[r2SCAN] Ga3NiZr2 in Cm: shear modulus μ = 75.8 GPa, modulus of elasticity in tension = 191 GPa, Poisson's ratio ν = 0.26, mass density = 7.52 g/cm^3, bulk modulus (K) = 133 GPa, universal elastic anisotropy index = 0.26
[r2SCAN+U] Mn2Fe3Sb(PO4)6 in R3: shear modulus μ = 58.3 GPa, modulus of elasticity in tension = 153 GPa, Poisson's ratio ν = 0.32, mass density = 3.58 g/cm^3, bulk modulus (K) = 137 GPa, universal elastic anisotropy index = 0.10
[r2SCAN+rVV10] NbTeBr3 in P2/c: shear modulus μ = 7.6 GPa, modulus of elasticity in tension = 20.0 GPa, Poisson's ratio ν = 0.32, mass density = 5.13 g/cm^3, bulk modulus (K) = 16.7 GPa, universal elastic anisotropy index = 9.0
[r2SCAN+rVV10] Zr2Rb3P5S18 in Cc: shear modulus μ = 5.6 GPa, modulus of elasticity in tension = 15.0 GPa, Poisson's ratio ν = 0.34, mass density = 2.56 g/cm^3, bulk modulus (K) = 15.0 GPa, universal elastic anisotropy index = 5.5
[r2SCAN] Rh6ZrSc5 in Cmmm: shear modulus μ = 46.0 GPa, modulus of elasticity in tension = 126 GPa, Poisson's ratio ν = 0.36, mass density = 7.69 g/cm^3, bulk modulus (K) = 153 GPa, universal elastic anisotropy index = 0.34
[r2SCAN] Mo2Ce2C3 in C2/m: shear modulus μ = 86.7 GPa, modulus of elasticity in tension = 217 GPa, Poisson's ratio ν = 0.25, mass density = 7.94 g/cm^3, bulk modulus (K) = 142 GPa, universal elastic anisotropy index = 0.35
[r2SCAN+rVV10] C10H2Ag4O8 in P21/c: shear modulus μ = 14.9 GPa, modulus of elasticity in tension = 40.0 GPa, Poisson's ratio ν = 0.34, mass density = 4.15 g/cm^3, bulk modulus (K) = 26.3 GPa, universal elastic anisotropy index = 4.5
[r2SCAN] Pt2P in Cmc21: shear modulus μ = 53.1 GPa, modulus of elasticity in tension = 144 GPa, Poisson's ratio ν = 0.36, mass density = 15.2 g/cm^3, bulk modulus (K) = 170 GPa, universal elastic anisotropy index = 0.66
[r2SCAN] Ga3Pt4MgSr2 in P-4m2: shear modulus μ = 26.8 GPa, modulus of elasticity in tension = 73.5 GPa, Poisson's ratio ν = 0.37, mass density = 9.95 g/cm^3, bulk modulus (K) = 95.2 GPa, universal elastic anisotropy index = 1.2
[r2SCAN+rVV10] downeyite (selenium dioxide): shear modulus μ = 14.6 GPa, modulus of elasticity in tension = 38.0 GPa, Poisson's ratio ν = 0.30, mass density = 4.24 g/cm^3, bulk modulus (K) = 28.6 GPa, universal elastic anisotropy index = 4.0; vs observed: density = 4.162 g/cm³ (selenolite)
[r2SCAN+U] SrCrF6 in R-3: shear modulus μ = 8.5 GPa, modulus of elasticity in tension = 20.9 GPa, Poisson's ratio ν = 0.24, mass density = 3.53 g/cm^3, bulk modulus (K) = 12.3 GPa, universal elastic anisotropy index = 47
[r2SCAN] RuTiAs in Ima2: shear modulus μ = 76.2 GPa, modulus of elasticity in tension = 203 GPa, Poisson's ratio ν = 0.33, mass density = 8.36 g/cm^3, bulk modulus (K) = 199 GPa, universal elastic anisotropy index = 0.11
[r2SCAN+U] TiNb3P6O24 in P1: shear modulus μ = 34.4 GPa, modulus of elasticity in tension = 89.2 GPa, Poisson's ratio ν = 0.30, mass density = 3.07 g/cm^3, bulk modulus (K) = 66.3 GPa, universal elastic anisotropy index = 1.5
[r2SCAN] Ag4Mg5Sc in P4/mmm: shear modulus μ = 26.7 GPa, modulus of elasticity in tension = 70.4 GPa, Poisson's ratio ν = 0.32, mass density = 5.19 g/cm^3, bulk modulus (K) = 64.2 GPa, universal elastic anisotropy index = 4.2
[r2SCAN] MoCaON2 in P1: shear modulus μ = 69.9 GPa, modulus of elasticity in tension = 177 GPa, Poisson's ratio ν = 0.27, mass density = 4.86 g/cm^3, bulk modulus (K) = 118 GPa, universal elastic anisotropy index = 0.87
[r2SCAN] Ga5AuCa2 in Cmcm: shear modulus μ = 34.7 GPa, modulus of elasticity in tension = 88.0 GPa, Poisson's ratio ν = 0.27, mass density = 6.39 g/cm^3, bulk modulus (K) = 62.2 GPa, universal elastic anisotropy index = 0.07